DFT results

Q: What does r2SCAN+rVV10 shifted to the HSE06 gap give for C6H22N4O16P4Zn4 (space group P-1)?
A: The refractive index in the long-wavelength limit is 1.63, the optical dielectric constant is 2.65, the RI at 589 nm is 1.64, the Δn (long-wavelength limit) is 0.021, the optical birefringence at 589 nm is 0.022 and the Abbe coefficient is 75.

Q: What does r2SCAN+rVV10 shifted to the HSE06 gap give for MnInSn₂S₅ (space group P2₁, monoclinic)?
A: The refractive index in the long-wavelength limit is 3.15, the optical dielectric constant is 9.92, the RI at 589 nm is 3.21, the Δn (long-wavelength limit) is 0.222, the optical birefringence at 589 nm is 0.110 and the direct-transition absorption onset at α = 1 × 10⁴ cm⁻¹ is 0.83 eV.

Task: estimate the r2SCAN shifted to the HSE06 gap result for Ba2ScTaS6 (space group P21/c).
Answer: refractive index in the long-wavelength limit 2.94, optical dielectric constant 8.64, RI at 589 nm 3.82, Δn (long-wavelength limit) 0.014, optical birefringence at 589 nm 0.080 and direct-transition absorption onset at α = 1 × 10⁴ cm⁻¹ 1.66 eV

Q: What does r2SCAN+rVV10 shifted to the HSE06 gap give for ScNpCl₆ (space group C2/m, monoclinic)?
A: The refractive index in the long-wavelength limit is 1.86, the optical dielectric constant is 3.46, the RI at 589 nm is 1.92, the Δn (long-wavelength limit) is 0.129, the optical birefringence at 589 nm is 0.177 and the Abbe coefficient is 16.